Mn3PbPd6(001) slab in P4/mmm
functional: RPBE
E_ad of H using RPBE: -0.07 eV

CN3SrTh3(01-18) slab in R3m
functional: RPBE
E_ad of H using RPBE: -0.53 eV

AsSb3Sn2Zn2 in C2
functional: RPBE
remark: relaxed again to a volume 9% larger than its try's
E_ad of H using RPBE: 0.42 eV

Ag2Al5Mn9(001) slab in P4/mmm, slab: large
functional: RPBE
E_ad of H using RPBE: -0.42 eV
E_ad of N using RPBE: -1.21 eV
RPBE adsorption energy difference E_ads(H) − E_ads(N): 0.79 eV

Cu4NiZn(001) slab in C2
functional: RPBE
remark: relaxed again to a volume 8% larger than its try's
E_ad of H using RPBE: -0.24 eV

Pd4S in P-421c
functional: RPBE
E_ad of H using RPBE: -0.38 eV

AgB4Mo4Sb(010) slab in P2221
functional: RPBE
E_ad of H using RPBE: 0.58 eV

Hf2TaC3 in P-3m1, (10-12) surface, slab: large
functional: RPBE
E_ad of H using RPBE: -0.15 eV